According to B3LYP-D4/C-PCM, the first transition state in the aqueous cleavage of the Si-Sb bond of SiH2(OH)-SbH2 (a cluster model of antimony-doped silicon) by NH2O⁻ (3 further explicit waters, etchant at 1 mol/L, associative path; at this point: Si-O forms) has a Si-Sb distance (bond to the leaving group) of 2.597 Å, a magnitude of the imaginary frequency of 100 cm-1, a Si-O distance (forming bond) of 2.423 Å and an angle between the forming bond and the bond to the leaving group of 77 degrees.